First-principles data

Task: estimate the r2SCAN meta-GGA result for PdAuIn₂ in P3̄m1.
Answer: net magnetization 0.00 μB per atom

Task: estimate the r2SCAN meta-GGA result for Na₂Cu₃Ge₄O₁₂ in P1̄ (remark: the magnetic order is undecided).
Answer: net magnetization 0.05 μB per atom